Computed values

Task: estimate the SevenNet-0 (machine-learned potential) result for TiGa2Al3 in #115 (remark: doubtful: the cell is unstable against strain in DFT).
Answer: elastic stiffness c44 2.59 GPa and isotropic Poisson ratio (VRH) 0.438

Q: What does optB88-vdW give for CsBiS2 in #160?
A: The ΔEf is -1.08 eV per atom.

Task: estimate the r2SCAN result for scandium disilicide in #11.
Answer: lattice parameter a 3.732 Å, b lattice parameter 3.665 Å, unit-cell edge length c 7.623 Å, mass density 3.322 g cm⁻³, mean NN distance 2.568 Å and average distance from Si to its 8 nearest neighbors 2.711 Å

Q: What does PBEsol give for Cu2HgSiSeS2Te in Cm (-1.5% uniaxial strain along [100], other dimensions held)?
A: The lowest ω_opt(Γ) (< 0 if imaginary) is 23.23 1/cm.

Q: What does r2SCAN give for Na2Be2PAs in #187?
A: The harmonic average of the effective mass of holes over crystal directions is 0.362 m₀.

Q: What does HSE12s give for TiPtCu in P4/nmm?
A: The theoretical energy band gap is 0.00 eV.

Task: estimate the PBEsol result for BiTeF in #186 (+2% biaxial strain in the (0001) plane).
Answer: energy difference ΔE with respect to the unstrained lattice 4.730 meV/atom and direction-averaged in-plane stress σip (positive for tension) 1.385 GPa

Task: estimate the PBEsol result for PbHg4Te5 in Imm2.
Answer: theoretical energy band gap 0.53 eV